Simulation summary

formula; space group; case; functional; density of states within about 0.4 eV of the Fermi level [states/eV per atom]
HfTi2Ge2; P4/mbm; C_i^0 defect, cell size N_atoms = 30; r²SCAN+SOC; 0.587